First-principles data

r2SCAN+rVV10 gives the reaction Ir(MeCp)(chd) → Ir(MeCp)* + chd (Ir(MeCp)(chd) = (1,3-cyclohexadiene)(methylcyclopentadienyl)iridium) on amorphous Si3N4 with 4.3 NH2 and 4.3 NH per nm² (1.16 nm² cell) (remark: its edge-sharing tetrahedra may be unusually reactive; one patch of a glass that a learned potential made; the slab has a lower form) a length of the new Ir-N bond in the product of 2.15 Å.